Calculated properties

DFT-LDA run on hexagonal MoHfS4 (space group P-6m2) (remark: doubtful) finished: density of states within about 0.2 eV of the Fermi energy = 0.146 states/eV per atom